Compound; Case; Functional; Remark; Result
adlayer of Me-amd on Sc/Si-terminated ScSi(010) (axes c < a < b); 1.6 nm² cell, Me-amd: N,N'-dimethylacetamidinate; rev-vdW-DF2; not checked against measurements; "average formation energy per adsorbate at a coverage of 0.6 nm⁻², relative to gas-phase CH4, NH3 and H2 2.00 eV; average formation energy per adsorbate at a coverage of 1.3 nm⁻², relative to gas-phase CH4, NH3 and H2 1.96 eV; average formation energy per adsorbate at a coverage of 1.9 nm⁻², relative to gas-phase CH4, NH3 and H2 1.92 eV; average formation energy per adsorbate at a coverage of 2.5 nm⁻², relative to gas-phase CH4, NH3 and H2 1.94 eV; average formation energy per adsorbate at a coverage of 3.1 nm⁻², relative to gas-phase CH4, NH3 and H2 1.95 eV; average formation energy per adsorbate at a coverage of 3.8 nm⁻², relative to gas-phase CH4, NH3 and H2 2.27 eV"
NH2* on Ru(10-15); surface cell area 1.35 nm²; optB88-vdW//rev-vdW-DF2; a forced packing, past saturation; average formation energy per adsorbate with respect to NH3 and H2 gases, 16.2 adsorbates/nm² 0.09 eV